| Compound | Space group | System | Functional | Remark | Result |
|---|---|---|---|---|---|
| gaseous AcOH | - | name: acetic acid | ωB97M-V without VV10//ωB97X-D3(BJ) | - | dipole moment 1.77 D; electronic contribution to the mean static polarizability 5.06 Å^3 |
| BN | F-43m | in tension along [100], other stresses relaxed | r2SCAN | past the first instability in r2SCAN | lateral strain ε_lat normal to the plane containing the load axis and [010] at 42.5% longitudinal tensile strain 1.3 %; lateral strain ε_lat normal to the plane containing the load axis and [010] at 45% longitudinal tensile strain 1.7 %; lateral strain ε_lat normal to the plane containing the load axis and [010] at 47.5% longitudinal tensile strain 2.1 %; lateral strain ε_lat normal to the plane containing the load axis and [010] at 50% longitudinal tensile strain 2.6 %; lateral strain ε_lat normal to the plane containing the load axis and [010] at 52.5% longitudinal tensile strain 3.1 % |
| cation–anion codoped Pca2₁ ZrO2 (Ga on 6.25% of cation sites, F on 3.12% of anion sites) | - | zero stress, single Zr30Ga2O62F2 SQS, homogeneous polarization switching via the tetragonal phase | PBEsol | the same calculation in r2SCAN+rVV10 missed its lab check; real films switch at far lower fields | Ec,int from the path's maximum slope, forward direction 7.9 MV/cm; intrinsic coercive field from max. dE/dP along the path, backward switching 5.3 MV/cm |
| one Y atom on a perfect, vacancy-free 1H-MoTe2 ML sheet (freestanding) | - | - | HSE06+rVV10 on r²SCAN+rVV10 geometries | not checked against measurements; assumes that the spin changes freely | ΔE‡ for passage through the sheet from the most stable site 2.17 eV |
| Mo | Im-3m | diffusion of interstitial argon | r²SCAN + harmonic transition-state theory | not checked against measurements; most of the impurity would be trapped at vacancies, so a measured diffusivity would be lower | base-10 logarithm of the diffusivity D (m²/s) at 100 °C -9.8; base-10 logarithm of the diffusivity D (m²/s) at 400 °C -8.6; base-10 logarithm of the diffusivity D (m²/s) at 800 °C -8.1; activation energy for diffusion from the Arrhenius slope at 400 °C 0.19 eV; log₁₀[D₀/(m² s⁻¹)] at 400 °C -7.2 |
| freestanding (110)-oriented rutile TiO2 (P42/mnm) film 6 cation layers thick | - | clean surface | r²SCAN+rVV10 | not checked against measurements; the k-mesh can miss a band edge | average ionization potential of the two surfaces 7.62 eV; electron affinity referenced to the mean vacuum level of the two surfaces 5.25 eV; calculated energy gap (counting any surface states) 2.37 eV |
| methylated a-SiO2 representing SiOCH, with surface densities of 2.8 nm⁻² for Si-CH3 and 1.4 nm⁻² for OH | - | reaction O-H* + Hf(MeCp)2Me(OMe) → O-Hf(MeCp)2Me* + MeOH (Hf(MeCp)2Me(OMe) = methoxo(methyl)bis(methylcyclopentadienyl)hafnium), 1.45 nm² periodic slab, gas held at 10 Pa | transition-state theory on optB88-vdW//r²SCAN+rVV10 | r2SCAN+rVV10 missed its lab check on sticking probabilities; one patch of a glass that a learned potential made; the slab may have a lower form | log10 of the net rate per site in s⁻¹ at 150 °C, ignoring competing reactions 4.0; log10 of the net rate per site in s⁻¹ at 250 °C, ignoring competing reactions 2.8; log10 of the net rate per site in s⁻¹ at 350 °C, ignoring competing reactions 1.7; log10 of the net rate per site in s⁻¹ at 450 °C, ignoring competing reactions 0.9 |
| HfZrO4 | Pc | C on O's site next to interstitial H, polar orthorhombic phase, Hf and Zr in alternate (001) planes, charge 0, spin 1/2, on the O site with 2 Hf and 1 Zr at a mean 2.11 Å, about C1 symmetry, nucleus: Hf with 6 O at 2.05 to 2.23 Å, 1 C at 2.29 Å and 1 H at 2.48 Å, 2.29 Å from the atom with the most spin | HSE06 | this charge is never the stable one | spin density integrated over the atom's Voronoi cell 0.063 electrons; spin-up minus spin-down s occupation in the atom's PAW sphere 0.003 electrons; local p-channel spin population (PAW-sphere projection) 0.007 electrons; d-orbital spin population in the atom's PAW sphere 0.048 electrons |